| compound | symmetry | system | theory | workfunction [eV] |
|---|---|---|---|---|
| Ti3ZnN | P63/mmc | (10-10) surface, 9.8 Å film | PBEsol | 4.35 |
| Zr<sub>2</sub>InN | R-3m, no. 166 | (11-20) slab, 9.8 Å film | HSE06 | 3.28 |